B2 IrAl, under biaxial strain of +0.75% in the (110) plane by MACE-MPA-0 (machine-learned potential) => atomic volume 13.7 Å3/atom
Be4IrIn in F-43m, no. 216 by SevenNet-0+D3(BJ) (machine-learned potential) => lowest zone-centre optic mode frequency (negative when imaginary) 159.1 cm^-1